With SevenNet-l3i5 (machine-learned potential), we obtain for WVN2 (space group Pmm2) (remark: without LO-TO splitting) a top zone-centre optical mode of 634 cm^-1.
Calculations on TaRuIrCo (space group Pmmm, orthorhombic) with MACE-MPA-0 (machine-learned potential) (remark: without LO-TO splitting) yield a top zone-centre optical mode of 196 cm^-1.
With GGA-PBEsol, we obtain for cubic potassium metatantalate (biaxially strained by +2.4% in the (111) plane) (remark: without LO-TO splitting) a top zone-centre optical mode of 507 cm^-1. In experiments on unstrained KTaO3 (cubic perovskite, Pm-3m), the highest zone-centre phonon is 838 cm⁻¹ (232 K, infrared reflectance).
Calculations on clausthalite (lead monoselenide) (biaxially strained by -2% in the (001) plane) with GFN1-xTB (tight binding) (remark: without LO-TO splitting) yield a top zone-centre optical mode of 36 cm^-1. In the lab, unstrained PbSe (Fm-3m) shows a zone-centre TO phonon of 44 cm⁻¹ (300 K).